[r2SCANh] orthorhombic Sn2AlPd2NiHf3Li [Imm2, no. 44]: volume = 18.1 Å³ per atom
[DFT-r2SCAN] hexagonal Nb3SrO6 [P-6, no. 174]: volume = 14.3 Å³ per atom
[r2SCAN+rVV10] orthorhombic BeSr2Sb2 [Pmmn, no. 59]: volume = 30.2 Å³ per atom
[DFT-r2SCAN] hexagonal Mo6Ti9N14 [P63/mcm, no. 193]: volume = 10.0 Å³ per atom
[DFT-r2SCAN] triclinic Ir2Al2La3SrO12 [P1, no. 1]: volume = 11.7 Å³ per atom
[DFT-r2SCAN] orthorhombic Ru2Si [Pnma, no. 62]: volume = 13.0 Å³ per atom
[DFT-HSE06] orthorhombic ordered Sn0.5Ge0.5O2 [Cmmm, no. 65]: volume = 10.6 Å³ per atom
[DFT-r2SCAN] Li2Mg3Ge2Se8 [Pc]: volume = 25.3 Å³ per atom
[DFT-r2SCAN] Mg7Cd2O9 [Immm]: volume = 10.2 Å³ per atom
[r2SCAN+rVV10] orthorhombic Cs2Te2 [Pbam, no. 55]: volume = 43.7 Å³ per atom
[DFT-r2SCAN] tetragonal Nb6Ra4O13 [I4/mmm, no. 139]: volume = 14.8 Å³ per atom
[r2SCAN+rVV10] tetragonal ordered In0.5Ga0.5Sb [I-42d, no. 122]: volume = 31.4 Å³ per atom